Crystal	Space group	Case	Theory	Spin-up minus spin-down electron count in the atom's Voronoi cell [electrons]
monoclinic HfO2	P21/c	C on O's site next to Sc on Hf's site, charge +2, spin 1/2, on the O site with 3 Hf at a mean 2.08 Å, about C1 symmetry, nucleus: Hf with 6 O at 2.03 to 2.29 Å and 1 C at 2.44 Å, 2.44 Å from the atom with the most spin	PBEsol on HSE06 geometries	0.057
3C-SiC	-	antisite C on the Si sublattice next to antisite C on the Si sublattice, 3C polytype, charge +1, spin 1/2, about Cs symmetry, nucleus: C with 3 C at 1.52 to 1.53 Å, part of the defect, 2.69 Å from the atom with the most spin	r²SCAN on HSE06 geometries	-0.016